Computed values

Compound & Space group & Case & Functional & Remark & Static dielectric constant & experiment \\
\hline
chalcopyrite AgAlS2 & I-42d, tetragonal & - & r²SCAN+D3(BJ) & - & 7.5 & - \\
MgBi2O4 & C2/m, monoclinic & - & DFT (PBEsol) & - & 29.0 & - \\
MgBi2O6 & P-31m, trigonal & - & r²SCAN+D3(BJ)-ATM & doubtful & 12.5 & - \\
Mg3CdTeS3 & R3m, rhombohedral & under uniaxial strain of -0.5% in the [11-20] direction & DFT (PBEsol) & - & 7.9 & - \\
Cs5CuO2Te & P4/mmm, tetragonal & external pressure of 1.5 GPa & DFT (PBEsol) & doubtful & 10.7 & - \\
Ag3VS3Se & R3m, rhombohedral & - & DFT (PBEsol) & doubtful & 6.9 & - \\
delafossite AgAlO2 & R-3m, rhombohedral & +0.8% biaxial strain parallel to (10-10) & r²SCAN+D4 & - & 10.1 & - \\
Mg2SnZn2Te5 & Imm2, orthorhombic & constrained to the Cd2SnZn2Te5 lattice & r2SCAN meta-GGA & - & 11.4 & - \\
BaCaZnTe3 & Cmcm, orthorhombic & sheared by +4.5% between the [001] and [100] axes & DFT (PBEsol) & - & 14.8 & - \\
ordered BaSe0.5Te0.5 & R-3m, rhombohedral & constrained to the Pb2SeTe lattice & DFT (PBEsol) & doubtful & 12.6 & - \\
Sr2RuH6 & Fm-3m & - & r²SCAN+D3(BJ)-ATM & - & 9.6 & - \\
RbNa2TaSe4 & I-42m, tetragonal & - & r²SCAN+D3(BJ)-ATM & - & 7.7 & - \\
Na3Ca3AsSb2 & P-62m, hexagonal & - & DFT (PBEsol) & doubtful & 19.1 & - \\
CsKPdCl4 & Pmmm, orthorhombic & +3% biaxial strain parallel to (001) & r2SCAN meta-GGA & - & 5.1 & - \\
Al5Ga3O12 & P1 & - & r2SCAN meta-GGA & - & 13.5 & - \\
Rb3La3S3Te2Se & Cm, monoclinic & constrained to the K3La3S3Te2Se lattice & DFT (PBEsol) & - & 12.2 & - \\
Sr2LaAgF8 & I4/mmm & - & DFT (PBEsol) & - & 8.8 & - \\
LiSnBr3 & P21/m, monoclinic & - & r²SCAN+D3(BJ)-ATM & - & 20.2 & - \\
C & Fd-3m, cubic & sheared by +1.12% between the [001] and [110] axes & r2SCAN meta-GGA & - & 5.8 & unstrained C (diamond, Fd-3m): static permittivity = 5.5 (298 K) \\
Ba5SeS3Te & Cm, monoclinic & - & DFT (PBEsol) & - & 16.3 & - \\
MgCdSeTe & I212121, orthorhombic & - & DFT (PBEsol) & doubtful & 9.3 & - \\
Ag4TiTe4 & I-42m, tetragonal & -1.5% biaxial strain parallel to (110) & r2SCAN meta-GGA & - & 10.7 & - \\
SrCaPbSnO6 & Pc & - & DFT (PBEsol) & - & 20.3 & - \\
RbScCdBr6 & P312, trigonal & - & DFT (PBEsol) & - & 7.9 & - \\
NaLiIn2Te4 & I-4, tetragonal & sheared by +3% between the [001] and [100] axes & r2SCAN meta-GGA & - & 8.8 & - \\
Rb3Sc3Te4Se2 & C2/m & - & r2SCAN meta-GGA & - & 14.2 & - \\
Cs2MgI4 & I4/mmm, tetragonal & - & r2SCAN meta-GGA & - & 8.3 & - \\
Mg6S3OSe2 & P1 & - & DFT (PBEsol) & - & 7.5 & - \\
ZnGeO3 & Amm2 & +1.6% uniaxial strain along [010] & r2SCAN meta-GGA & - & 6.6 & - \\
LaSeO3F & P-1, triclinic & - & DFT (PBEsol) & - & 9.2 & - \\
YWN3 & Ama2, orthorhombic & - & r2SCAN meta-GGA & - & 20.5 & - \\
LiInGeF6 & P312, trigonal & - & DFT (PBEsol) & - & 12.1 & - \\